1. ZrTaGaC (space group P-6m2): r2SCAN density of states at the Fermi level with spin-orbit coupling 0.35 per eV per atom